Task: estimate the LAK on r²SCAN geometries result for an H atom (neighbours Zn at 1.72 Å (which has 3 O), In at 1.91 Å (3 O); nearest O at 2.70 and 2.79 Å) at an O vacancy holding one H (charge 0; as H on metal; the missing O was bonded to 1 In, 1 Ga and 1 Zn; nearest metals In at 1.5 Å, Ga at 1.8 Å, Zn at 2.2 Å, Zn at 3.4 Å and Zn at 3.5 Å) in InGaZnO<sub>4</sub> (amorphous, low density, 5.24 g/cm³) (remark: a learned potential made the glass; this form is never the stable one in HSE06).
Answer: net s spin on the atom (in its PAW sphere) 0.085 electrons

Task: estimate the GGA-PBEsol result for F transport along the coincidence interface of Rh(111) with α-Al<sub>2</sub>O<sub>3</sub>(0001), Al-terminated (matched at 3:1 surface cells, rotated by 30°, Al2O3 strained by -2.2% and -2.2%) (remark: the same calculation in r2SCAN missed its lab check; an idealized interface; some host atoms leave their sites in the lowest form; the cell's two interfaces act on each other across the thin layer).
Answer: activation energy in the easiest direction minus the bulk's -0.30 eV and activation energy in the easiest direction minus the bulk's, plus the segregation energy -2.82 eV

Task: estimate the DFT-LDA result for anatase-phase TiO<sub>2</sub> in which 1 La and 1 P replace Ti atoms in a cell of 16 formula units (lowest arrangement found, stress-free, space group P1, the ideal anatase cell's axes a ≤ b, single domain at 0 K and fixed strain) (remark: the same calculation in r2SCAN+rVV10 missed its lab check; the cell is polar, so this may be a frozen ferroelectric's response).
Answer: mean static permittivity 37.0, static permittivity along a 39.5, static permittivity along b 46.1 and static permittivity along c 25.2

Task: estimate the harmonic transition-state theory on optB88-vdW//rev-vdW-DF2 result for the reaction Al(Me-amd)Cl* → Al(Me-amd)* + Cl* on Al-terminated NiAl(100) (Me-amd: N,N'-dimethylacetamidinate) (remark: the same calculation in rev-vdW-DF2 missed its lab check on barriers).
Answer: log10 of the forward rate constant in s⁻¹ (200 °C) 3.4, log10 of the forward rate constant in s⁻¹ (300 °C) 5.0, log10 of the forward rate constant in s⁻¹ (400 °C) 6.1 and log10 of the backward rate constant in s⁻¹ (300 °C, per site at unit coverages) 5.8

Task: estimate the LC-ωPBE-D3(BJ)/SMD//B3LYP-D4 result for the aqueous cleavage of the Si-C bond of Si(OH)F2-CH2SiH3 (a cluster model of SiC or SiCO) by F⁻ with NH4⁺ (3 further explicit waters, etchant at 1 mol/L, its parts already together, associative path) (remark: this method missed its lab check; B3LYP-D4 and ωB97M-V disagree, so the saddle may be misplaced).
Answer: Gibbs energy barrier at 25 °C (largest rise from the reactants or any minimum reached first) 142.6 kJ/mol and log10 of the Eyring rate per bond in s⁻¹ (25 °C, 1 mol/L of preassociated etchant) -12.2

Q: What does HSE06 (partly with r²SCAN force constants) + T-matrix give for Mg on Sn's site in rutile SnO2 in P42/mnm (charge -1, 1 unpaired electron) (remark: not checked against measurements; the defect's scattering is probably a little low; a charged defect's resonance can depend on the cell's size; leaves out scattering by the defect's spin or reorientation; the change in the bonds probably reaches beyond the atoms calculated)?
A: The lowest resonant phonon-scattering frequency (sharp or broad, from the scattering phase shifts) is 3.2 THz.

Q: What does r²SCAN+rVV10 give for the etch step *Ta + *OH + HF(g) + HF(g) → *Ta-F + HF(g) + H2O(g) (HF turning OH into H2O, with a second HF as the proton's relay) on amorphous Ta<sub>2</sub>O<sub>5</sub> surface bearing 4.7 OH per square nanometer (at a site with one Ta that starts bonded to O at 1.88, O at 1.89, O at 1.90, O at 1.91 and O at 2.05 Å, 1.27 nm² cell) (remark: one patch of a glass that a learned potential made; the surface is metastable, as it has a lower form; charges from the smooth valence density)?
A: The Bader charge of the reacting Ta atom at the transition state is 2.93 e and the Bader charge of the reacting O atom at the transition state is -1.26 e.

Task: estimate the HSE result for In on Al's site near the interface of Al2O3 on As-terminated In0.5Ga0.5As(001) (0.2 Å into the amorphous Al2O3 from interface 1, the upper As-terminated (001) face of In0.5Ga0.5As against Al2O3, at a site bonded to 1 As + 4 O) (remark: one site in one model; the glass itself may hold the carrier; includes a wider rearrangement of the stack; not converged with the cell's size; this method missed its lab check; includes rebonding).
Answer: vertical level above valence band of In0.5Ga0.5As (charge 0 to -1) 0.87 eV, relaxation energy after the vertical transition (charge 0 to -1) 0.44 eV, vertical level above valence band of In0.5Ga0.5As (charge -1 to 0) 0.00 eV, relaxation energy after the vertical transition (charge -1 to 0) 0.43 eV and mass-weighted displacement ΔQ between the charge states (0/-1) 6.7 amu^½ Å

Task: estimate the r²SCAN result for a freestanding (100) thin film (t = 1.8 nm) of cubic hafnium nitride in Fm-3m (8 atomic layers, 300 K, current along [011], by projection on atomic spheres).
Answer: share of the ballistic conductance (layer 1 from the top, Hf/N) 11.7 %, share of the ballistic conductance (layer 2 from the top, Hf/N) 14.2 %, share of the ballistic conductance (layer 3 from the top, Hf/N) 11.5 % and share of the ballistic conductance (layer 4 from the top, Hf/N) 12.5 %

Q: What does transition-state theory with Eckart tunneling on PBE0-D3(BJ)//ωB97X-D3(BJ) give for the homogeneous gas-phase protolytic reaction between TiI4 and PH3 producing Ti(PH2)I3 and HI (remark: the same calculation in ωB97M-V missed its lab check on rates)?
A: The log10 of the rate constant in cm³ molecule⁻¹ s⁻¹ (100 °C, high-pressure limit) is -30.4, the log10 of the rate constant in cm³ molecule⁻¹ s⁻¹ (200 °C, high-pressure limit) is -26.7, the log10 of the rate constant in cm³ molecule⁻¹ s⁻¹ (300 °C, high-pressure limit) is -24.1 and the log10 of the rate constant in cm³ molecule⁻¹ s⁻¹ (400 °C, high-pressure limit) is -22.3.

Q: What does GGA-PBEsol give for an uncharged 180° domain wall in a CuInP2S6-type monolayer of CuBiP2S6 (started between two rows of mobile ions, two walls per 4 cells) (remark: not checked against measurements; the wall may be at a saddle, and functionals differ widely)?
A: The wall energy (negative if stripes are preferred) is -3.35 meV/Å, the wall width (from the steepest gradient between rows) is 5.6 Å and the peak polar displacement between the walls as a share of the uniform layer's is 0.98.

Task: estimate the r²SCAN+rVV10 result for a single Co adatom on monolayer h-BN under 3% of biaxial tension.
Answer: distance to the nearest B atom (at its lowest site) 2.32 Å, height above the clean surface's outermost atom (at its lowest site) 1.77 Å, Bader charge (at its lowest site) 0.14 e and magnitude of its Hirshfeld spin moment (at its lowest site) 2.78 μB